DFT results

formula, system, method, remark, result
CH3C(CH3)NC adsorbate on the Ni/Si-terminated NiSi(111) slab with a pre-existing Si adlayer of 13.0 atoms nm⁻², supercell area of 1.16 nm², r²SCAN+rVV10//rev-vdW-DF2, the same calculation in rev-vdW-DF2 missed its lab check on clean surfaces, "reaction energy to form it from the gases CH4, NH3 and H2 4.92 eV; change in adsorption energy relative to the clean surface (positive = weaker binding) 0.92 eV"
H adatom on Ru(0001) precovered with 13.8 CH per nm², supercell area of 1.02 nm², r²SCAN+rVV10//rev-vdW-DF2, the same calculation in rev-vdW-DF2 missed its lab check on clean surfaces, E_form (ref. H2(g)) -0.23 eV; change in adsorption energy relative to the clean surface (positive = weaker binding) 0.50 eV
BCl2 adsorbed on the Cu(111) surface, -, rev-vdW-DF2, this method missed its lab check, "reaction energy to form it from the gases HCl, BH3 and H2 -1.98 eV"
N_O in amorphous Ga-Zn oxide (Ga:Zn = 1:5), "O site originally coordinated by two Ga (1.80, 1.82 Å) and one Zn (1.96 Å), Fermi level at the CBM, referenced to ½N2 and ½O2", r²SCAN, "a learned potential made the glass; not checked against measurements, and a related check on crystals missed; one site in one model", E^f (q = -1) 4.17 eV
O-site Cl dopant in low-density a-InGaZnO4 (5.53 g/cc), "mean over sites, Fermi level at the conduction band minimum, against ½Cl2 and ½O2", HSE06, a learned potential made the glass; not checked against measurements, E^f (q = +1) 1.59 eV
interstitial H near the Si(001)/HfO2 interface, "0.6 Å into the Si from interface 1, the upper (001) face of Si against HfO2, bonded to 1 O at charge +1, bonded to 1 Hf + 1 Si at charge -1, Fermi level at the VBM of Si, against H2 molecules", HSE06, one site in one model; its depth differs with its charge; not checked against measurements, defect formation energy E_f for q = +1 -0.96 eV
SiClI adsorbed on Si-terminated CoSi2(111), -, rev-vdW-DF2, this method missed its lab check, "reaction energy of formation from gaseous HCl, SiH4, HI and H2 -2.48 eV"
oxygen vacancy near the a-Hf0.5Zr0.5O2/a-SiO2 interface, "layer: amorphous Hf0.5Zr0.5O2, distance from interface 1: 0.3 Å, bonded atoms: 1 Si + 1 Zr, Fermi level: VBM of a-Hf0.5Zr0.5O2, reference: O2 molecules", HISS, one site in one model; not checked against measurements, defect formation energy E_f for q = +1 2.78 eV; defect formation energy E_f for q = 0 5.80 eV
amorphous indium zinc oxide (In:Zn = 1:2 in atomic ratio) with interstitial oxygen, "at a site where it rests at charge 0 as a peroxide ion, with O bonded to Zn at 1.95 Å, Zn at 2.30 Å, In at 2.31 Å, and O bonded to Zn at 1.93 Å, Zn at 2.11 Å, Zn at 2.41 Å, Fermi level at the conduction band minimum, against ½O2", HSE06, "a learned potential made the glass; not checked against measurements, and a related check on crystals missed; one site in one model", E^f (q = 0) 0.49 eV; E^f (q = -2) -0.61 eV
fluorine substituting for oxygen in amorphous indium gallium zinc oxide (In:Ga:Zn = 3:2:1), "O site originally coordinated by two Ga (1.86, 1.95 Å) and one In (2.15 Å), Fermi level at the CBM, referenced to ½F2 and ½O2", HSE06, a learned potential made the glass; not checked against measurements; one site in one model, E^f (q = -1) 0.85 eV
adsorbed CH2CH on Al-terminated RuAl(100), -, rev-vdW-DF2, this method missed its lab check, formation energy ΔE_f with respect to gaseous CH4 and H2 2.18 eV
CHCHCHC* on Si-terminated HfSi(210) (cell axes b < c < a), -, r²SCAN+rVV10//rev-vdW-DF2, the same calculation in rev-vdW-DF2 missed its lab check, formation energy ΔE_f with respect to gaseous CH4 and H2 4.61 eV
interstitial F in amorphous In-Zn oxide (In:Zn = 1:1), "at a site where it rests at charge -1 as a fluoride ion, with F bonded to Zn at 2.15 Å, In at 2.17 Å, Zn at 2.29 Å, Zn at 2.42 Å, Fermi level at the conduction band minimum, against ½F2", HSE06 (relaxed in HSE06), a learned potential made the glass; not checked against measurements; one site in one model, E^f (q = -1) -2.70 eV
O at an interstitial site in amorphous In-Ga-Zn oxide (In:Ga:Zn = 4:1:1 at. ratio), "at a site where it rests at charge 0 as a peroxide ion, with O bonded to In at 2.12 Å, In at 2.29 Å, and O bonded to Ga at 2.07 Å, In at 2.17 Å, In at 2.49 Å, Fermi level at the conduction band minimum, against ½O2", HISS, "a learned potential made the glass; not checked against measurements, and a related check on crystals missed; one site in one model; includes a lasting rearrangement of the glass", E^f (q = -2) -2.14 eV
CNC(CH3)NCO adsorbed on the Ir(111) surface, -, rev-vdW-DF2, this method missed its lab check, "reaction energy of formation from gaseous CH4, NH3, H2O and H2 4.84 eV"
Rh(C2H4)(acac) on Rh(111), acac: acetylacetonate, optB88-vdW//rev-vdW-DF2, the same calculation in rev-vdW-DF2 missed its lab check, "formation energy (reference phases: Rh(s), CH4(g), H2O(g), H2(g)) 6.18 eV"
interstitial Cl in amorphous Ga-Zn oxide (Ga:Zn = 2:1), "at a site where it rests at charge -1 as a chloride ion, with Cl bonded to Ga at 2.29 Å, Ga at 2.60 Å, Fermi level at the conduction band minimum, against ½Cl2", HISS, a learned potential made the glass; not checked against measurements; one site in one model, E^f (q = -1) -1.59 eV
interstitial N2 in an amorphous In–Ga–Zn oxide with atomic ratio In:Ga:Zn = 2:1:1, "site: beside a void, form at q = 0: N2 molecule, metal bonds: In at 2.43 Å on the first N, none on the second N, E_C − E_F = 0 eV, reference: N2(g)", HISS, a learned potential made the glass; not checked against measurements; without dispersion; one site in one model, E^f (q = 0) 1.92 eV
SiH3SiH2SiH2 adsorbed on Si-terminated C54-TiSi2(111) precovered with 8.8 Br per nm², 1.36 nm² cell, RPBE//rev-vdW-DF2, "the same calculation in rev-vdW-DF2 missed its lab check on clean surfaces; the surface itself rearranges; the layer rearranges into a higher form than its reference, and a lower one may exist; the layer has a lower arrangement that the search missed; the search may have missed a lower arrangement of the layer; may include a further rebuilding of the surface; the layer is metastable", formation energy ΔE_f with respect to gaseous SiH4 and H2 1.32 eV; change in adsorption energy relative to the clean surface (positive = weaker binding) 0.90 eV
Co(CH3C(O)CHC(CH2)O)(acac) adsorbed on Co(0001), acac: acetylacetonate, r²SCAN+rVV10//rev-vdW-DF2, the same calculation in rev-vdW-DF2 missed its lab check; its magnetic state may differ from rev-vdW-DF2's, "formation energy (reference phases: Co(s), CH4(g), H2O(g), H2(g)) 10.02 eV"
CHOH adsorbed on Al-terminated θ-CuAl2(001), -, optB88-vdW//rev-vdW-DF2, the same calculation in rev-vdW-DF2 missed its lab check, "reaction energy to form it from the gases CH4, H2O and H2 0.80 eV"
Rh(CH3C(O)CC(CH3)O)(acac)2 adsorbed on Al/Rh-terminated RhAl(110), acac: acetylacetonate, RPBE//rev-vdW-DF2, "the same calculation in rev-vdW-DF2 missed its lab check; the surface itself rearranges; close to its periodic image, so may depend on the cell's size", "formation energy (reference phases: Rh(s), CH4(g), H2O(g), H2(g)) 20.71 eV"
SiH3SiHSiH3* on tetragonal MoSi2(110) (Mo/Si termination), -, rev-vdW-DF2, "this method missed its lab check; an adsorbate has partly split; some starts fell apart, so it may be short-lived", formation energy ΔE_f with respect to gaseous SiH4 and H2 -2.97 eV
Si-terminated IrSi(011) slab (axes b < a < c) carrying adsorbed SiCl2CH2CHCH2, -, optB88-vdW//rev-vdW-DF2, "the same calculation in rev-vdW-DF2 missed its lab check; some starts fell apart, so it may be short-lived", "reaction energy of formation from gaseous CH4, SiH4, HCl and H2 -1.07 eV"
Al(CH3CH(CH2)CH3)(CH3) adsorbed on Al-terminated Al3Ta(110), -, rev-vdW-DF2, this method missed its lab check, "ΔE_f (vs. Al(s), CH4(g), H2(g)) 2.46 eV"
an O vacancy near the interface of amorphous HfO2 on amorphous Al2O3, "1.0 Å into the amorphous Al2O3 from interface 2, at a site bonded to 2 Al + 1 Hf, Fermi level at the VBM of amorphous HfO2, against O2 molecules", r²SCAN, one site in one model; not checked against measurements, defect formation energy E_f for q = +1 3.85 eV; defect formation energy E_f for q = 0 6.52 eV
one added water molecule (whole or as two hydroxyls) in amorphous In-Ga oxide (In:Ga = 2:1), "at a site beside a void where it rests at charge 0 as two hydroxyls, with O bonded to Ga at 1.86 Å, In at 2.16 Å, and O bonded to Ga at 1.87 Å, In at 2.17 Å, Fermi level at the conduction band minimum, against water vapour", HSE06 (relaxed in HSE06), "a learned potential made the glass; not checked against measurements, and a related check on crystals missed; without dispersion; one site in one model", E^f (q = 0) -0.62 eV
fluorine substituting for oxygen in amorphous indium gallium zinc oxide (In:Ga:Zn = 10:1:1), "former O site (4 × In, originally 2.15, 2.15, 2.21, 2.21 Å), E_F at CB edge, vs. 1/2 F2 and 1/2 O2", r²SCAN, a learned potential made the glass; not checked against measurements; one site in one model, E^f (q = +1) -1.04 eV
O at an interstitial site in amorphous In-Ga-Zn oxide (In:Ga:Zn = 2:3:1 at. ratio), "at a site where it rests at charge 0 as a peroxide ion, with O bonded to Ga at 1.93 Å, In at 2.18 Å, In at 2.41 Å, and O bonded to Ga at 2.04 Å, Ga at 2.25 Å, Fermi level at the conduction band minimum, against ½O2", DD-PBE0, "a learned potential made the glass; not checked against measurements, and a related check on crystals missed; one site in one model", E^f (q = 0) 1.07 eV; E^f (q = -2) -2.17 eV
Al(iPr-amd)I adsorbed on Al/Ni-terminated NiAl(110), "iPr-amd: N,N'-diisopropylacetamidinate", optB88-vdW//rev-vdW-DF2, "the same calculation in rev-vdW-DF2 missed its lab check; a bond is so stretched that an adsorbate may be little more than its pieces; some starts fell apart, so it may be short-lived", "formation energy referenced to solid Al and gas-phase CH4, NH3, HI and H2 2.45 eV"
Ni(dmap) adsorbed on Si-terminated NiSi2(111), dmap: 1-dimethylamino-2-propoxide, rev-vdW-DF2, this method missed its lab check, "formation energy referenced to solid Ni and gas-phase CH4, H2O, NH3 and H2 2.20 eV"
"SiN on Ni-terminated δ-Ni2Si(100), axes b < a < c", -, rev-vdW-DF2, this method missed its lab check, "reaction energy to form it from the gases NH3, SiH4 and H2 -0.13 eV"